| compound | case | functional | remark | result |
|---|---|---|---|---|
| polar orthorhombic (Pca21) HfO2 with Se on 6.25% of the anion sites | zero stress, Hf32O60Se4 supercell, homogeneous switching via Pbcm with O atoms crossing the cation planes | HSE06 on r2SCAN+rVV10 geometries | - | calculated band-gap energy (at the transition state) 3.19 eV |
| GaN:Gd (16.7 cat%), layered hexagonal structure with the layers fixed flat | epitaxial constraint: wurtzite-phase (0001), biaxial strain -3%, single quasirandom configuration, Ga40Gd8N48 | HSE06 on r2SCAN+rVV10 geometries | this method missed its lab check; 4f levels left out | calculated band-gap energy (counting any defect levels) 2.28 eV |
| 5-layer WSe2 slab with the stacking sequence AbA-BcB-CaC-AbA-BcB | stacking written from the bottom layer up, anion sites capitalized | optB86b-vdW | not checked against measurements | calculated band-gap energy 1.05 eV |
| AbA BaB AbA-stacked WSe2/MoSe2/WSe2 heterotrilayer | stacking listed bottom to top, anions in uppercase, layers strained to a common in-plane lattice constant | HSE06 on r2SCAN+rVV10 geometries | not checked against measurements | calculated band-gap energy 1.61 eV |
| perovskite-type SrHfO3 in which barium replaces 6 of the strontium atoms in 8 formula units | one SQS supercell relaxed to zero stress, P2/m symmetry | GGA-PBEsol | not checked against measurements; its symmetry isn't settled | calculated band-gap energy 3.73 eV |
| polar o-phase of HfO2 (Pca2_1) with Si substituting 3.12% of the cations and 1.56% of the O sites left vacant without charge compensation | zero stress, one Hf31SiO63 special quasirandom structure (SQS) | HSE06 on r2SCAN+rVV10 geometries | not checked against measurements | calculated band-gap energy (counting any defect levels) 2.41 eV |
| 6.25 cat.% La-doped monoclinic (P21/c) HfO2 with charge-compensating vacancies on 1.56% of the oxygen sites and the dopants filling consecutive cation planes perpendicular to the c axis of the polar phase | σ = 0, Hf30La2O63 supercell | r²SCAN | not checked against measurements | calculated band-gap energy (counting any defect levels) 4.02 eV |
| monoclinic P21/c ZrO2 co-doped with In (3.12%) and Nb (3.12%) on the cation sublattice | zero stress, one Zr30InNbO64 special quasirandom structure (SQS) | HSE06 | not checked against measurements | calculated band-gap energy (counting any defect levels) 4.64 eV |
| B-substituted wurtzite GaN (8.33% cation-site substitution) | (0001)-oriented film at +1% biaxial strain, single Ga44B4N48 special quasirandom structure, lowest unconstrained polarization-switching path found for 48 formula units | HSE06 on r2SCAN+rVV10 geometries | - | calculated band-gap energy (at the transition state) 3.12 eV |
| polar orthorhombic (Pca21) ZrO2 with Sc on 3.12% of the cation sites and Nb on 3.12% of the cation sites | stress-free, one Zr30ScNbO64 SQS, homogeneous ferroelectric reversal along the tetragonal-mediated path | HSE06 on r2SCAN+rVV10 geometries | - | calculated band-gap energy (at the transition state) 4.87 eV |
| an SnS-type monolayer of SnTe | at +1% biaxial strain, relaxed from a polar start | HSE06 on r2SCAN+rVV10 geometries | not checked against measurements | calculated band-gap energy 1.19 eV |
| rocksalt-structured Al0.75Sc0.25N with substitutional Zr (12.5% of cation sites) and charge-compensating cation vacancies (4.17% of cation sites) | zero stress, one Al28Sc12Zr6N48 special quasirandom structure (SQS) | HSE06 on r2SCAN+rVV10 geometries | this method missed its lab check | calculated band-gap energy (counting any defect levels) 1.52 eV |